{"compound": "orthorhombic Rb2BeF4", "space_group": "Pnma, orthorhombic", "method": "DFT (r2SCAN)", "electric field gradient Vzz at Be [×10²¹ V/m²]": 0.048, "Be quadrupolar asymmetry parameter ηQ": 0.98, "Be NQCC (absolute value) [MHz]": 0.062, "maximum beryllium nuclear quadrupole resonance (NQR) frequency [MHz]": 0.035}
{"compound": "monoclinic Na2CrBr4", "space_group": "C2/m, monoclinic", "method": "hybrid DFT (HSE06)", "magnitude of the largest Cr magnetic moment within atomic spheres [μ_B]": 3.59}